DFT results

1. NaCl-type CrAs: r2SCAN+rVV10 site magnetic moment (max.) 3.03 μ_B, magnetization 1.05 T, magnitude of the spin polarisation of the Fermi-level density of states 77 %, min(E_non-FM) − EFM 13.3 meV per magnetic atom; vs measured: CrAs (MnP type, Pnma): ordered moment = 1.67 μB (for Cr, double-helix order); CrAs (zincblende, F-43m): saturation magnetisation = 0.704 T
2. Th14SbAs6O7N7 (P3): r2SCAN+rVV10 rigidity modulus 74 GPa, Young modulus 187 GPa
3. InTaO2 (Pm): DFT-r2SCAN formation enthalpy -2.1 eV per atom
4. Li2Ti2VN5 (P2_1/c): DFT-r2SCAN mass density 3.54 g/cm³, decomposition energy (negative if stable) 16 meV atom⁻¹, E_coh per atom 5.47 eV per atom
5. V3Pd5Cu (Imm2): DFT-r2SCAN mass density 9.78 g/cm³, decomposition energy (negative if stable) -2 meV atom⁻¹, E_coh per atom 4.54 eV per atom, DOS at the Fermi level 0.69 per eV per atom
6. Nb3Pd4C3 (P-3): DFT-r2SCAN net magnetic moment μ 0.0 μ_B/atom
7. Y2NiSnSe6 (P2_1/m): r2SCAN+rVV10 volume 23 Å³ per atom
8. Nb5Co4Ge (Cm): DFT-r2SCAN formation enthalpy -0.2 eV per atom
9. KZnGaP2 (I-4m2): DFT-r2SCAN (remark: the crystal is unstable) energy to release solid Zn 0.16 eV per Zn atom
10. rock-salt ThC (Fm-3m): DFT-PBEsol formation enthalpy -0.3 eV per atom; vs measured: formation enthalpy = -29.6 kcal/mol (298.15 K, combustion calorimetry)
11. La2Mg2Te5 (Pnma): r2SCAN+rVV10 net magnetic moment μ 0.0 μ_B/atom
12. CuO (P4/mbm): r2SCAN+U net magnetic moment μ 0.2 μ_B/atom
13. SrSb2Te4 (Pnma): PET-MAD, harmonic, on a structure that the potential relaxed and DFT didn't lowest zone-center optical phonon frequency (MLIP, imaginary shown as negative) 11 1/cm, highest Γ-point phonon frequency without LO-TO splitting (machine-learning potential) 159 1/cm, lowest phonon frequency at cell-doubling wavevectors from a machine-learning potential (negative if imaginary) 8 1/cm, MLIP minimum phonon frequency ω_min (negative if imaginary, otherwise 0) 0 1/cm, highest phonon frequency from a machine-learned interatomic potential 163 1/cm, MLIP-predicted mean phonon wavenumber 84 1/cm
14. Mo3O5 (P-3): r2SCAN+U net magnetic moment μ 0.0 μ_B/atom
15. Os2HfGe (Fm-3m): r2SCAN+rVV10 rigidity modulus 105 GPa, Young modulus 278 GPa
16. TiGe2O6 (Pbcn): r2SCAN+U net magnetic moment μ 0.0 μ_B/atom
17. Ag3ScZrTe5 (C2/m): r2SCAN+rVV10 volume 27 Å³ per atom
18. CdSnAs2 (Pna2_1): r2SCAN+rVV10 formation enthalpy -0.2 eV per atom; vs measured: CdSnAs2 (I-42d): formation enthalpy = -60.7 kJ/mol, or -0.157 eV/atom
19. SrRu2Si (Cmcm): DFT-r2SCAN volume 21 Å³ per atom
20. Gd3Nb4O3 (I4/mmm): DFT-r2SCAN mass density 9.09 g/cm³, decomposition energy (negative if stable) 134 meV atom⁻¹, E_coh per atom 6.36 eV per atom, DOS at the Fermi level 0.65 per eV per atom
21. Gd2Zn2O5 (Pbcn): DFT-r2SCAN volume 13 Å³ per atom
22. CoGaB (P2_1/m): DFT-r2SCAN net magnetic moment μ 0.0 μ_B/atom
23. Ni3Pd13Te2 (C2/m): DFT-PBEsol (remark: the magnetic order is undecided) site magnetic moment (max.) 0.83 μ_B, magnetization 0.00 T, magnitude of the spin polarisation of the Fermi-level density of states 0.00 %, min(E_non-FM) − EFM -1 meV per magnetic atom
24. Ti11MnO4 (P63/mmc), u: 5.3, double counting: fixed, bands: r2scan, kelvin: 600: r2SCAN+DMFT at 600 K with U = 5.3 eV, no U on the anions and a fixed double counting, paramagnetic DMFT bandgap Eg in the PM phase 0.0 eV, largest long-lived local moment of the paramagnet along a single axis from dynamical mean-field theory 2.02 μ_B, largest instantaneous local magnetic moment along one axis from DMFT 2.78 μ_B